La(SeO3)F (P21/m), electrons
functional: HSE06 + SOC
Seebeck coefficient at 600 K (doping 1e+18 per cm³): -745 μV/K
Seebeck coefficient at 600 K (doping 1e+19 per cm³): -546 μV/K
Seebeck coefficient at 600 K (doping 1e+20 per cm³): -350 μV/K
Seebeck coefficient at 600 K (doping 1e+21 per cm³): -163 μV/K

AgHgSbSe₂ (P2₁/m, #11), valence-band holes
functional: HSE06 + SOC
Seebeck coefficient at 600 K (doping 1e+18 per cm³): 30 μV/K

Ti₂Pt₂GaSb (I4̄2d, #122), electrons as charge carriers
functional: HSE06 + SOC
Seebeck coefficient at 600 K (doping 1e+18 per cm³): -744 μV/K
Seebeck coefficient at 600 K (doping 1e+19 per cm³): -546 μV/K
Seebeck coefficient at 600 K (doping 1e+20 per cm³): -350 μV/K
Seebeck coefficient at 600 K (doping 1e+21 per cm³): -168 μV/K

Zn₂In₂S₅ (P6₃mc, #186), valence-band holes
functional: r2SCAN + SOC
remark: The undoped crystal's own electrons and holes change the coefficient by 10 μV/K or more up to 10¹⁹ per cm³ at 600 K and up to 10¹⁹ at 900 K, and the second set's often at heavier doping and lower temperature too. Those values, of which some even have their sign reversed, hang on the gap, and on giving electrons and holes the same relaxation time. r2SCAN usually makes a gap too narrow. HSE06 gives these bands a gap of 0.85 eV
Seebeck coefficient at 600 K (doping 1e+18 per cm³): 31 μV/K

covellite CuS (P63/mmc), holes
functional: HSE06 + SOC
Seebeck coefficient at 600 K (doping 1e+21 per cm³): 6 μV/K

BaBi2O5 (Cmcm), holes
functional: HSE06 + SOC
Seebeck coefficient at 600 K (doping 1e+19 per cm³): 6 μV/K

half-Heusler ZrCoBi, valence-band holes
functional: HSE06 + SOC
Seebeck coefficient at 600 K (doping 1e+18 per cm³): 653 μV/K
Seebeck coefficient at 600 K (doping 1e+19 per cm³): 456 μV/K
Seebeck coefficient at 600 K (doping 1e+20 per cm³): 269 μV/K
Seebeck coefficient at 600 K (doping 1e+21 per cm³): 145 μV/K

Sb₂Se₂S (R3̄m, #166), valence-band holes
functional: HSE06 + SOC
Seebeck coefficient at 600 K (doping 1e+21 per cm³): 83 μV/K

alpha-PbO₂ (Pbcn, #60), electrons as charge carriers
functional: HSE06 + SOC
Seebeck coefficient at 600 K (doping 1e+18 per cm³): -162 μV/K
Seebeck coefficient at 600 K (doping 1e+19 per cm³): -123 μV/K

LaCuSi (P6₃/mmc, #194), valence-band holes
functional: r2SCAN + SOC
remark: The undoped crystal's own electrons and holes change the coefficient by 10 μV/K or more up to 10²¹ per cm³ at 300 K, up to 10²¹ at 600 K and up to 10²¹ at 900 K, and the second set's often at heavier doping and lower temperature too. Those values, of which some even have their sign reversed, hang on the overlap, and on giving electrons and holes the same relaxation time. r2SCAN can close a real gap. HSE06 gives these bands no gap
Seebeck coefficient at 600 K (doping 1e+18 per cm³): -15 μV/K
Seebeck coefficient at 600 K (doping 1e+19 per cm³): -15 μV/K
Seebeck coefficient at 600 K (doping 1e+20 per cm³): -14 μV/K
Seebeck coefficient at 600 K (doping 1e+21 per cm³): -6 μV/K

Y2WO6 (P212121), electrons
functional: r2SCAN + SOC
remark: The electrons are so heavy that they may hop rather than move in bands, which the calculation assumes
Seebeck coefficient at 600 K (doping 1e+18 per cm³): -716 μV/K
Seebeck coefficient at 600 K (doping 1e+19 per cm³): -518 μV/K
Seebeck coefficient at 600 K (doping 1e+20 per cm³): -320 μV/K
Seebeck coefficient at 600 K (doping 1e+21 per cm³): -124 μV/K

LuVO4 (Cmcm), holes
functional: HSE06 + SOC
Seebeck coefficient at 600 K (doping 1e+18 per cm³): 753 μV/K
Seebeck coefficient at 600 K (doping 1e+19 per cm³): 555 μV/K
Seebeck coefficient at 600 K (doping 1e+20 per cm³): 357 μV/K
Seebeck coefficient at 600 K (doping 1e+21 per cm³): 168 μV/K

Mg₂Ir₅B₂As (P4/mbm, #127), valence-band holes
functional: r2SCAN + SOC
remark: The undoped crystal's own electrons and holes change the coefficient by 10 μV/K or more up to 10²¹ per cm³ at 300 K, up to 10²¹ at 600 K and up to 10²¹ at 900 K, and the second set's often at heavier doping and lower temperature too. Those values, of which some even have their sign reversed, hang on the overlap, and on giving electrons and holes the same relaxation time. r2SCAN can close a real gap
Seebeck coefficient at 600 K (doping 1e+20 per cm³): -5 μV/K

TiRuRhGa (F4̄3m, #216), valence-band holes
functional: HSE06 + SOC
Seebeck coefficient at 600 K (doping 1e+18 per cm³): 15 μV/K
Seebeck coefficient at 600 K (doping 1e+19 per cm³): 44 μV/K
Seebeck coefficient at 600 K (doping 1e+20 per cm³): 108 μV/K

LaTe₂ (Pma2, #28), electrons as charge carriers
functional: r2SCAN + SOC
remark: The undoped crystal's own electrons and holes change the coefficient by 10 μV/K or more up to 10²⁰ per cm³ at 300 K, up to 10²⁰ at 600 K and up to 10²¹ at 900 K, and the second set's often at heavier doping and lower temperature too. Those values, of which some even have their sign reversed, hang on the overlap, and on giving electrons and holes the same relaxation time. r2SCAN can close a real gap. HSE06 gives these bands no gap
Seebeck coefficient at 600 K (doping 1e+20 per cm³): 39 μV/K

Ca₂AuN (Cmcm, #63), electrons as charge carriers
functional: r2SCAN + SOC
remark: The undoped crystal's own electrons and holes change the coefficient by 10 μV/K or more up to 10²⁰ per cm³ at 300 K, up to 10²⁰ at 600 K and up to 10²¹ at 900 K, and the second set's often at heavier doping and lower temperature too. Those values, of which some even have their sign reversed, hang on the overlap, and on giving electrons and holes the same relaxation time. r2SCAN can close a real gap. HSE06 gives these bands no gap
Seebeck coefficient at 600 K (doping 1e+19 per cm³): -1 μV/K

2-MnP₄ (P1̄, #2), valence-band holes
functional: HSE06 + SOC
Seebeck coefficient at 600 K (doping 1e+18 per cm³): 737 μV/K
Seebeck coefficient at 600 K (doping 1e+19 per cm³): 539 μV/K
Seebeck coefficient at 600 K (doping 1e+20 per cm³): 344 μV/K
Seebeck coefficient at 600 K (doping 1e+21 per cm³): 164 μV/K

ZnO (P6₃mc, #186), electrons as charge carriers
functional: HSE06 + SOC
Seebeck coefficient at 600 K (doping 1e+18 per cm³): -405 μV/K

LiB₆C (Amm2, #38), valence-band holes
functional: HSE06 + SOC
Seebeck coefficient at 600 K (doping 1e+18 per cm³): 505 μV/K
Seebeck coefficient at 600 K (doping 1e+19 per cm³): 311 μV/K
Seebeck coefficient at 600 K (doping 1e+20 per cm³): 157 μV/K
Seebeck coefficient at 600 K (doping 1e+21 per cm³): 116 μV/K

Sr₂CaAsN (Imma, #74), valence-band holes
functional: HSE06 + SOC
Seebeck coefficient at 600 K (doping 1e+18 per cm³): 505 μV/K
Seebeck coefficient at 600 K (doping 1e+19 per cm³): 314 μV/K
Seebeck coefficient at 600 K (doping 1e+20 per cm³): 163 μV/K
Seebeck coefficient at 600 K (doping 1e+21 per cm³): 86 μV/K

Ca3Al2Si2 (Immm), electrons
functional: r2SCAN + SOC
remark: The undoped crystal's own electrons and holes change the coefficient by 10 μV/K or more up to 10²¹ per cm³ at 300 K, up to 10²¹ at 600 K and up to 10²¹ at 900 K, and the second set's often at heavier doping and lower temperature too. Those values, of which some even have their sign reversed, hang on the overlap, and on giving electrons and holes the same relaxation time. r2SCAN can close a real gap. HSE06 gives these bands no gap
Seebeck coefficient at 600 K (doping 1e+20 per cm³): -1 μV/K

Ca₄NiO₆ (R3̄c, #167), valence-band holes
functional: HSE06 + SOC
remark: The holes are so heavy that they may hop rather than move in bands, which the calculation assumes
Seebeck coefficient at 600 K (doping 1e+18 per cm³): 836 μV/K
Seebeck coefficient at 600 K (doping 1e+19 per cm³): 637 μV/K
Seebeck coefficient at 600 K (doping 1e+20 per cm³): 439 μV/K
Seebeck coefficient at 600 K (doping 1e+21 per cm³): 241 μV/K

Ba₂SnS₃F₂ (Pnma, #62), valence-band holes
functional: HSE06 + SOC
Seebeck coefficient at 600 K (doping 1e+18 per cm³): 703 μV/K
Seebeck coefficient at 600 K (doping 1e+19 per cm³): 505 μV/K
Seebeck coefficient at 600 K (doping 1e+20 per cm³): 310 μV/K
Seebeck coefficient at 600 K (doping 1e+21 per cm³): 133 μV/K

Ba2BiSbS5 (Cmc21), holes
functional: r2SCAN + SOC
remark: The undoped crystal's own electrons and holes change the coefficient by 10 μV/K or more up to 10²⁰ per cm³ at 300 K, up to 10²⁰ at 600 K and up to 10²⁰ at 900 K, and the second set's often at heavier doping and lower temperature too. Those values hang on the gap, and on giving electrons and holes the same relaxation time. r2SCAN can close a real gap. HSE06 gives these bands a gap of 0.22 eV
Seebeck coefficient at 600 K (doping 1e+21 per cm³): 30 μV/K